Calculated properties

ScRu3C in No. 221, (111) single crystal, in-plane transport perpendicular to [10-1], fully diffuse surface scattering (p = 0) by r2SCAN + a Boltzmann size-effect model (remark: not checked against measurements; its bulk resistivity comes from a calculation that missed its lab check) -> 295 K resistivity of a 5 nm-thick film 25.1 uOhm cm, 295 K resistivity of a 10 nm-thick film 19.1 uOhm cm, 295 K resistivity of a 20 nm-thick film 16.0 uOhm cm
Mg2Rh in No. 139, (101) single crystal, transport along [010], fully diffuse surface scattering (p = 0) by r2SCAN + a Boltzmann size-effect model (remark: not checked against measurements; its bulk resistivity comes from a calculation that missed its lab check) -> 295 K resistivity of a 5 nm-thick film 25.1 uOhm cm, 295 K resistivity of a 10 nm-thick film 16.4 uOhm cm, 295 K resistivity of a 20 nm-thick film 11.6 uOhm cm
bcc vanadium, (111) single crystal, transport along [10-1], fully diffuse surface scattering (p = 0) by r2SCAN + a Boltzmann size-effect model (remark: the mean free path is too short for Boltzmann transport to be reliable) -> 295 K resistivity of a 5 nm-thick film 32.5 uOhm cm, 295 K resistivity of a 10 nm-thick film 30.9 uOhm cm, 295 K resistivity of a 20 nm-thick film 30.2 uOhm cm
CaNi2P2 in No. 139, (110) single crystal, in-plane transport perpendicular to [1-11], fully diffuse surface scattering (p = 0) by r2SCAN + a Boltzmann size-effect model (remark: not checked against measurements; its bulk resistivity comes from a calculation that missed its lab check) -> 295 K resistivity of a 5 nm-thick film 27.8 uOhm cm, 295 K resistivity of a 10 nm-thick film 21.8 uOhm cm, 295 K resistivity of a 20 nm-thick film 18.6 uOhm cm
NiSi (nickel monosilicide) in No. 59, (011)-oriented top face, current direction [100], single-crystalline, specularity p = 0, a axis shorter than b by r2SCAN + a Boltzmann size-effect model (remark: not checked against measurements; its bulk resistivity comes from a calculation that missed its lab check) -> 295 K resistivity of a 5 nm-thick film 24.6 uOhm cm, 295 K resistivity of a 10 nm-thick film 18.2 uOhm cm, 295 K resistivity of a 20 nm-thick film 14.7 uOhm cm
tetragonal zirconium trialuminide, upper face (001), I along [100], single grain, diffuse surfaces (p = 0), ZrAl3-type (D0_23) by r2SCAN + a Boltzmann size-effect model (remark: not checked against measurements; its bulk resistivity comes from a calculation that missed its lab check) -> 295 K resistivity of a 5 nm-thick film 17.8 uOhm cm, 295 K resistivity of a 10 nm-thick film 13.8 uOhm cm, 295 K resistivity of a 20 nm-thick film 11.3 uOhm cm
NbRh3 in Pm-3m, averaged over orientations, single crystal with fully diffuse surfaces by RPBE + a Boltzmann size-effect model (remark: not checked against measurements; its bulk resistivity comes from a calculation that missed its lab check) -> 295 K resistivity of a 5 nm-thick film 18.9 uOhm cm, 295 K resistivity of a 10 nm-thick film 14.5 uOhm cm, 295 K resistivity of a 20 nm-thick film 12.0 uOhm cm, 295 K resistivity of a 50 nm-thick film 10.5 uOhm cm
Mg2Cu in No. 70, (011) top surface, in-plane current perpendicular to [100], single crystal, fully diffuse surfaces, axes chosen so that a < b < c by r2SCAN + a Boltzmann size-effect model (remark: not checked against measurements; its bulk resistivity comes from a calculation that missed its lab check) -> 295 K resistivity of a 5 nm-thick film 20.0 uOhm cm, 295 K resistivity of a 10 nm-thick film 14.2 uOhm cm, 295 K resistivity of a 20 nm-thick film 10.8 uOhm cm